DFT results

When the reaction H* + H* → H2(g) (recombinative desorption; both atoms leave one Si atom) with both atoms from the first of two neighbouring top atoms that aren't dimerised (SiH-H and SiH-H) on biaxially strained H-covered Si(001)-(2×1), ε = +3.0% (2.51 nm² simulation cell) is calculated with rev-vdW-DF2//r²SCAN+rVV10 (remark: r2SCAN+rVV10 missed its lab check on barriers; includes a rearrangement after desorption; the saddle may be that of another motion), the overall barrier (largest rise from any state to a later one, desorption included) is 1.87 eV.